Computed values

[rev-vdW-DF2//r2SCAN+rVV10] bare W(110), reaction triazole → C2H2N3* + H* (by C-H scission; triazole = 1,2,4-triazole), 1.13 nm² cell (remark: not checked against measurements): energy of the adsorbed products relative to the separated reactants = -2.45 eV
[RPBE//rev-vdW-DF2] dissociation of adsorbed C2H2 into 2 adsorbed CH on the Al-terminated Al3Ta(110) surface (remark: not checked against measurements): reaction energy at infinite separation of the adsorbed species = 0.25 eV